When Y2CoIr3 (R-3m, no. 166) is calculated with r²SCAN, the bulk modulus B is 182 GPa. We ran r²SCAN on Ti8Ta2Nb (C2/m, no. 12) and found that its calculated bandgap energy is 0.0 eV. When BaAl2TiO6 (C2/c, no. 15) is calculated with r²SCAN, the energy above the hull (EAH) is 114 meV/atom, the cohesive energy is 6.34 eV atom⁻¹ and the ρ is 3.97 g/cm³. We ran r2SCAN+U shifted to the HSE06 gap on PbMn2F8 (I-42m, no. 121) and found that its direct absorption edge (α = 1 μm⁻¹) is 3.84 eV, its calculated absorption onset relative to the band gap is 0.14 eV, its direct absorption edge (α = 10 μm⁻¹) is 4.28 eV, its coefficient of direct absorption for 589 nm light is 0.00 per μm and its maximum theoretical PV efficiency for a 0.5-micrometer-thick absorber (direct absorption only) is 0.3 %. When C8H9N3S (P2_1, no. 4) is calculated with r2SCAN+rVV10 shifted to the HSE06 gap, the RI (long-wavelength limit) is 1.89, the electronic contribution to the dielectric constant is 3.58, the refractive index at a wavelength of 589 nm is 1.96, the Δn (long-wavelength limit) is 0.453, the birefringence at a wavelength of 589 nm is 0.528 and the Abbe number is 18. We ran r²SCAN on Mg3MnCo8 (R3m, no. 160) and found that its average atomic basin volume of magnesium from Bader analysis is 5.5 Å^3, its average atomic basin volume of manganese from Bader analysis is 13.6 Å^3 and its average atomic basin volume of cobalt from Bader analysis is 15.7 Å^3. When Zr2TaPd (P4/mmm, no. 123) is calculated with r²SCAN, the zirconium 4d density of states at the Fermi energy per eV per zirconium atom is 0.68, the tantalum 5d density of states at the Fermi energy per eV per tantalum atom is 1.12 and the palladium 4d density of states at the Fermi energy per eV per palladium atom is 0.18. When Ca4Nb2O9 (P2_1/c, no. 14) is calculated with r²SCAN, the elastic stiffness C46 is -2.5 GPa. We ran r²SCAN on KGeClF2 (P2_1/m, no. 11) and found that its hole effective mass along a is 0.54 m₀, its b-axis hole effective mass is 6.9 m₀ and its effective mass of holes along c* is 18 m₀. We ran r²SCAN on TaNbVRu (P4mm, no. 99) and found that its Drude plasma frequency is 5.08 eV, its rms band velocity at the Fermi level is 5.82 ×10⁵ m/s, its ρ_0 × λ is 11.6 ×10⁻¹⁶ Ω m², its lowest plasma frequency ω_p is 4.32 eV, its ω_p,max is 5.43 eV and its product of resistivity and electron mean free path along the most favourable axis is 10.2 ×10⁻¹⁶ Ω m². When TiPd (P4/mmm, no. 123) is calculated with r²SCAN, the magnetic moment is 0.0 μB/atom. When NiSc2N2 (I4/mmm, no. 139) is calculated with r²SCAN, the ε″ (interband, 3 eV) is 4.1 and the ε″ (interband, 5 eV) is 7.6. We ran r²SCAN on Fe9ZnSi2 (I4/mmm, no. 139) and found that its volume-normalized absorption cross section of a small nanosphere in water (400–700 nm) is 15 μm²/μm³ and its volume-normalized absorption cross section of a small nanosphere in water (700–1350 nm) is 6.4 μm²/μm³. When La5CoAg2 (Pbam, no. 55) is calculated with r²SCAN, the average La Bader charge is 0.98 e, the average Co Bader charge is -1.64 e and the average Ag Bader charge is -1.63 e. We ran r2SCAN+U+rVV10 on KCrBrCl2 (P4/mmm) and found that its volume per atom is 25 Å^3/atom. We ran r²SCAN on TlIF6 (R-3m, no. 166) and found that its F 2p electron count per atom (filled states) is 5.5 and its mean energy of the filled fluorine 2p states measured from the valence band edge is -3.81 eV.